First-principles data

DFT (PBEsol) run on Fe6In2B (P-62m) finished: density = 8.259 g/cm³, mean distance to the nearest neighbour = 2.281 Å, lattice constant a = 6.748 Å, lattice constant c = 2.934 Å, mean distance from In to its 9 nearest neighbours = 2.690 Å
HSE03 run on CsRbPdS2(010) surface (Imm2), film 11.0 angstroms in thickness (remark: doubtful: it includes the strain energy of another functional's geometry) finished: surface energy = 0.48 J/m2
TM run on SbSe (C2/m), 2D sheet, 3-layer stack finished: work function = 4.73 eV
DFT (r2SCAN) run on CaMgY2, film with its surfaces parallel to the (110) planes, ≈8-Å-thick layer, indices in the ordered crystal's lattice basis finished: density of states within about 0.2 eV of the Fermi level = 1.267 states/eV per atom
hybrid DFT (HSE06) run on Ca4MgIn3 (R-3m), substitutional Si impurity at the In site (Si_In) (14-fold site), 1 in every 12 substituted finished: density of states within about 0.4 eV of the Fermi level = 0.367 states/eV per atom
DFT (PBEsol) run on Al2SbP (P-4m2) finished: bulk modulus = 67 GPa
DFT (PBEsol) run on SrMg2Al2N4 (Cm) finished: median energy of the optical transitions = 6.683 eV
DFT (r2SCAN) run on LaMn4Al8 (I4/mmm), neutral Al antisite on the Mn site (Al_Mn), 26-atom cell, μ_i = μ_i(pure element) (remark: not the ground state; doubtful) finished: defect formation energy = 0.22 eV